crystal, system, theory, "d_min(Ti–Al), adsorbate Ti to surface Al [Å]", "d_min(N–Al), adsorbate N to surface Al [Å]", "d_min(Cl–Al), adsorbate Cl to surface Al [Å]", length of the Ti–N bond in the adsorbed state [Å], longest intra-adsorbate C-N bond length [Å], length of the Ti–Cl bond in the adsorbed state [Å]
Ti(N(CH3)2)2Cl2 adsorbed on Al-terminated γ-TiAl(110) precovered with 17.5 Al per nm², supercell area of 1.37 nm², rev-vdW-DF2, 2.77, 1.94, 2.38, 2.29, 1.49, 2.42